Calculated properties

PET-OMat-S (machine-learned potential) predicts that ordered GaSb0.25P0.75 [P-43m, cubic] has an excess enthalpy over a mechanical mixture of F-43m GaSb and F-43m GaP of 59.46 meV/atom. PBEsol predicts that ordered GaSb0.75P0.25 [P-43m, cubic] (remark: doubtful: it includes the strain energy of another functional's geometry) has an excess enthalpy over a mechanical mixture of F-43m GaSb and F-43m GaP of 43.02 meV/atom. r2SCAN gives ordered GaSb0.5P0.5 [P-4m2, tetragonal] (remark: doubtful: it includes the strain energy of another functional's geometry) an excess enthalpy over a mechanical mixture of F-43m GaSb and F-43m GaP of 79.91 meV/atom.